Calculated properties

DFT (r2SCAN) run on Co2Ca2SiN in Immm, -1% equibiaxial strain in (010) finished: longest center-to-vertex distance in the Si coordination polyhedron = 2.244 Å, strain along the (010) plane normal = 0.462 %
TM run on MoTa7 in I4/mmm, +1.5% equibiaxial strain in (001) finished: V/N = 17.8 A^3/atom